First-principles data

1. La2ZnHgHf2As6 (Pm): DFT (PBEsol) bulk modulus K 71 GPa
2. NaAuSrSe2 (P2/c): MACE-MPA-0 (machine-learned potential) bulk modulus K 31 GPa